First-principles data

compound  space group  case  method  remark  largest spin moment on one atom [μB]
Cs₂LiFeCl₆  -  thin (110)-oriented layer, around 14 angstroms thick, outermost chlorine swapped out for fluorine  HSE06 hybrid DFT  -  4.170
monoclinic MnN₄H₈Cl₂ (dichlorobis(hydrazine)manganese(II))  C2/m  -  DFT-LDA  -  4.307
Na2MoCl6  P-31m  -  HSE06 hybrid DFT  -  1.713
cubic PuO₂ (plutonium(IV) oxide)  Fm3̄m  -  GGA-PBEsol  -  3.689
tetragonal EuAgSeF  P4/nmm  (100) surface plane, 10.2 Å slab  HISS  -  6.864
TiSi4C5  Imm2  neutral Ti vacancy, 50-atom cell  r2SCAN meta-GGA  doubtful: two programs disagree under PBEsol  0.483
Ba₂CuP₂O₈  -  thin (001)-oriented layer, roughly 13 angstroms thick  GGA-PBEsol  not the ground state  0.616
trigonal BaMnWO₆  P312  (112̄0) surface plane, 5.1 Å slab  GGA-PBEsol  -  2.244
tetragonal Ag₂ZnSiTe₄  I4̄2m  Sb_Si, 1 out of 5  AK13  -  0.135
CsMnBr3  P63/mmc  (10-10) surface, 6.5 Å film  HISS  not the ground state  4.687
rhombohedral PdNiF₆  R3̄  -  HISS  -  1.815
Cs6Fe2O5  Cm  -  r2SCAN+rVV10  -  3.424
Cr4Cu2CN  Pmm2  -  GGA-PBEsol  doubtful  0.681
monoclinic LaCu₂F₆  C2/m  (110) surface plane, 3.7 Å slab  GGA-PBEsol  -  0.403
rhombohedral BaCoF₆  R3̄m  -  r2SCAN+rVV10  -  3.474
hexagonal CaF₂ (calcium difluoride)  P6̄2m  neutral Hᵢ, supercell size: 27 atoms  r2SCAN meta-GGA  doubtful  0.444